A neutral vacancy on the Mo sublattice in Al47Mo9Ti8 (Pmmm) (Mo-rich growth conditions) was studied in r2SCAN, where its ΔEf equals 0.05 eV.
Within r2SCAN, a neutral N vacancy in Ti2CN (P4/mmm) (N-rich) is found to have a ΔEf of 3.05 eV.
A neutral vacancy on the Ti sublattice in N2O3Ti3 (Cmcm) (Ti-rich growth conditions) was studied in r2SCAN, where its ΔEf equals 8.72 eV.
A neutral vacancy on the O sublattice in AsIn2O8V (Pmma) (O-rich growth conditions) was studied in r2SCAN, where its ΔEf equals 2.23 eV.
Within r2SCAN+rVV10, a neutral vacancy on the Te sublattice in Sb2Te20Tm11 (P2/m) (Te-rich growth conditions) is found to have a ΔEf of 0.52 eV.
A neutral vacancy on the Ti sublattice in Cl4K2Ti (Pbam) (Ti-rich growth conditions) was studied in r2SCAN+U, where its ΔEf equals 2.12 eV.
A neutral Cd vacancy in CdZnGe2As4 (I-4) (Cd-rich) was studied in r2SCAN, where its ΔEf equals 2.03 eV.
Within r2SCAN, a neutral vacancy on the Pt sublattice in Pt7Sc (I4/mmm) (Pt-rich growth conditions) is found to have a ΔEf of 1.15 eV.
Within r2SCAN, a neutral vacancy on the O sublattice in double perovskite Ba2MgMoO6 (O-rich growth conditions) is found to have a ΔEf of 4.94 eV.
A neutral vacancy on the S sublattice in CuLuS3Sr (Cmcm) (S-rich growth conditions) was studied in r2SCAN, where its ΔEf equals 4.00 eV.
A neutral Cd vacancy in Tl2Mg12Cd4InAlSe18 (P1) (Cd-rich) was studied in r2SCAN, where its ΔEf equals 1.16 eV.
A neutral vacancy on the O sublattice in NdO3Ru (Pnma) (O-rich growth conditions) was studied in r2SCAN, where its ΔEf equals 4.40 eV.
A neutral vacancy on the S sublattice in Dy4HgS2 (Cmcm) (S-rich growth conditions) was studied in r2SCAN, where its ΔEf equals 5.03 eV.
A neutral vacancy on the N sublattice in BaN2Zr (P4/nmm) (N-rich growth conditions) was studied in PBEsol, where its ΔEf equals 2.64 eV.
Within HSE06+D3, a neutral Te vacancy in Rb8PbSn3Te12 (C2) (Te-rich) is found to have a ΔEf of 0.69 eV.
A neutral vacancy on the Zn sublattice in chalcopyrite-type P2SiZn (Zn-rich growth conditions) was studied in r2SCAN+rVV10, where its ΔEf equals 3.53 eV.
Within r2SCAN+rVV10, a neutral Te vacancy in HgCd3Te4 (I-42m) (Te-rich) is found to have a ΔEf of 2.12 eV.
Within r2SCAN, a neutral vacancy on the O sublattice in AsO5Ta (Cmc21) (O-rich growth conditions) is found to have a ΔEf of 2.26 eV.
A neutral Pd vacancy in Sr2Pd2Al (Fdd2) (Pd-rich) was studied in r2SCAN, where its ΔEf equals 1.86 eV.
A neutral vacancy on the N sublattice in InN5Sc4 (I4/m) (N-rich growth conditions) was studied in r2SCAN, where its ΔEf equals 2.56 eV.
Within r2SCAN+rVV10, a neutral vacancy on the Mo sublattice in MoSSe (P3m1) (Mo-rich growth conditions) is found to have a ΔEf of 5.71 eV.
Within r2SCAN+rVV10, a neutral vacancy on the W sublattice in Li2S12W5 (P2) (W-rich growth conditions) is found to have a ΔEf of 2.87 eV.
A neutral vacancy on the Cu sublattice in Cs6Cu12Mo2ReS4ScSe12Te8Ti2 (C2) (Cu-rich growth conditions) was studied in r2SCAN, where its ΔEf equals 1.04 eV.
A neutral vacancy on the Pb sublattice in K7LiO12Pb8 (R3) (Pb-rich growth conditions) was studied in r2SCAN, where its ΔEf equals 2.79 eV.
A neutral vacancy on the Ga sublattice in Ga3Ir2Ta10 (Pnnm) (Ga-rich growth conditions) was studied in r2SCAN, where its ΔEf equals 3.27 eV.
A neutral O vacancy in BaSr3Ga2Nb2O12 (Ibam) (O-rich) was studied in r2SCAN, where its ΔEf equals 5.67 eV.
Within r2SCAN, a neutral vacancy on the O sublattice in Ca2MnO10PtSi2 (P2/c) (O-rich growth conditions) is found to have a ΔEf of 1.88 eV.
A neutral N vacancy in CrZr31O15N33 (P1) (N-rich) was studied in r2SCAN, where its ΔEf equals 0.76 eV.
A neutral vacancy on the Gd sublattice in Al16Gd12La4O47 (Pm) (Gd-rich growth conditions) was studied in r2SCAN, where its ΔEf equals 3.10 eV.
Within r2SCAN, a neutral Mn vacancy in La3MnSi5 (Imma) (Mn-rich) is found to have a ΔEf of 0.62 eV.
A neutral vacancy on the O sublattice in LuNaO2 (R-3m) (O-rich growth conditions) was studied in r2SCAN, where its ΔEf equals 7.06 eV.
A neutral vacancy on the N sublattice in N2OTi6 (P-31m) (N-rich growth conditions) was studied in r2SCAN, where its ΔEf equals 4.32 eV.